Calculations on the etch step (*Ge)2(*GeH)Ge(OH) + HF(g) → (*Ge)2GeF(OH) + *GeH2 (HF breaking the Ge-Ge dimer bond) on Ge(100)-(2×1), with one H on each dimer atom (1.28 nm² cell) with r2SCAN+rVV10 yield a Ge-F distance at the transition state (a bond that the reaction forms) of 2.34 Å, a Ge-H distance at the transition state (a bond that the reaction forms) of 2.11 Å, a F-H distance at the transition state (a bond that the reaction breaks) of 0.99 Å and a Ge-Ge distance at the transition state (a bond that the reaction breaks) of 3.35 Å.